Calculated properties

| Formula | Space group | Theory | Result |
|---|---|---|---|
| Nb4MoRh | P2/m, #10 | DFT-r2SCAN | mean Bader charge (Nb) 0.48 e; mean Bader charge (Mo) -0.63 e; mean Bader charge (Rh) -1.30 e |
| Li2SrGeS4 | I-42m | DFT-r2SCAN | mean Bader charge (Li) 0.89 e; mean Bader charge (Sr) 1.58 e; mean Bader charge (Ge) 1.46 e; mean Bader charge (S) -1.20 e |
| Ca2V(PO4)(P2O7) | P2_1/c, #14 | r²SCAN+U | mean Bader charge (Ca) 1.69 e; mean Bader charge (V) 2.05 e; mean Bader charge (P) 3.87 e; mean Bader charge (O) -1.55 e |
| TaRu3P2 | Pmc2_1, #26 | DFT-r2SCAN | mean Bader charge (Ta) 1.52 e; mean Bader charge (Ru) -0.16 e; mean Bader charge (P) -0.52 e |
| Mg3In2 | R-3m | DFT-r2SCAN | mean Bader charge (Mg) 0.91 e; mean Bader charge (In) -1.37 e |
| YVF6 | Fm-3m, #225 | r²SCAN+U | mean Bader charge (Y) 2.44 e; mean Bader charge (V) 2.18 e; mean Bader charge (F) -0.77 e |
| Y2ScAs3 | P-3m1, #164 | DFT-r2SCAN | mean Bader charge (Y) 1.82 e; mean Bader charge (Sc) 1.70 e; mean Bader charge (As) -1.78 e |
| La4Ag2Au5 | P2/m, #10 | DFT-r2SCAN | mean Bader charge (La) 1.60 e; mean Bader charge (Ag) -0.55 e; mean Bader charge (Au) -1.06 e |